First-principles data

We ran r2SCAN+rVV10 on SbTeSe glass (atomic ratio Sb:Te:Se = 37:55:8) (remark: a learned potential made the glass; this method failed its lab check; its conductivities tend to be low) and found that its harmonic Allen-Feldman heat conductivity at 300 K is 0.169 W/m-K and its thermal diffusivity D at T = 300 K is 0.145 mm²/s. We ran r2SCAN+rVV10 on amorphous C76Si13H11 at 2.265 g/cm³ (remark: a learned potential made the glass; this method failed its lab check; its conductivities tend to be low) and found that its harmonic Allen-Feldman heat conductivity at 300 K is 1.16 W/m-K and its thermal diffusivity D at T = 300 K is 0.639 mm²/s. We ran r2SCAN+rVV10 on GeSeS glass (atomic ratio Ge:Se:S = 13:57:30) (remark: a learned potential made the glass; this method failed its lab check; its conductivities tend to be low) and found that its harmonic Allen-Feldman heat conductivity at 300 K is 0.126 W/m-K and its thermal diffusivity D at T = 300 K is 0.0975 mm²/s. We ran r2SCAN+rVV10 on AsTeSe glass (atomic ratio As:Te:Se = 40:17:43) (remark: a learned potential made the glass; this method failed its lab check; its conductivities tend to be low) and found that its harmonic Allen-Feldman heat conductivity at 300 K is 0.135 W/m-K and its thermal diffusivity D at T = 300 K is 0.103 mm²/s. We ran r2SCAN+rVV10 on Zr–Hf–Al–O glass (18.6 at.% Zr, 9.3 at.% Hf, 6.5 at.% Al and 65.6 at.% O) (remark: a learned potential made the glass; this method failed its lab check; its conductivities tend to be low) and found that its harmonic Allen-Feldman heat conductivity at 300 K is 0.954 W/m-K and its thermal diffusivity D at T = 300 K is 0.379 mm²/s. We ran r2SCAN+rVV10 on Bi–Ta–O glass (19 at.% Bi, 15 at.% Ta and 66 at.% O) (remark: a learned potential made the glass; this method failed its lab check; its conductivities tend to be low) and found that its harmonic Allen-Feldman heat conductivity at 300 K is 0.585 W/m-K and its thermal diffusivity D at T = 300 K is 0.276 mm²/s. We ran r2SCAN+rVV10 on Si–La–O glass (31.9 at.% Si, 1.7 at.% La and 66.4 at.% O) (remark: a learned potential made the glass; the cells have voids; this method failed its lab check; its conductivities tend to be low) and found that its harmonic Allen-Feldman heat conductivity at 300 K is 0.856 W/m-K and its thermal diffusivity D at T = 300 K is 0.528 mm²/s. When amorphous Bi64Ba36 oxide is calculated with r2SCAN+rVV10 (remark: a learned potential made the glass; this method failed its lab check; its conductivities tend to be low), the harmonic Allen-Feldman heat conductivity at 300 K is 0.407 W/m-K and the thermal diffusivity D at T = 300 K is 0.233 mm²/s.